[r²SCAN] MnFeSi (P-62m), (10-10) surface plane, d_slab = 21.8 Å: electronic density of states near the Fermi level (within about 0.2 eV) = 0.561 states/eV per atom, spin polarisation in the vicinity of the Fermi level = -45.63 %, largest atomic spin magnetic moment = 3.689 μB